Simulation summary

DFT-r2SCAN gives a Ga atom (with a share of the trapped electrons; neighbours O at 1.90, 1.90 and 1.91 Å; nearest metal Zn at 2.49 Å; 1.42 Å from the defect) at an O vacancy (charge 0; the missing O was bonded to 2 Ga and 2 Zn; nearest metals Ga at 1.4 Å, Zn at 1.6 Å, Zn at 2.3 Å, Ga at 2.4 Å and Zn at 3.5 Å) in amorphous InGaZnO4 (remark: a learned potential made the glass) an increase in s-electron count within the atomic sphere relative to the same atom without the defect of 0.08.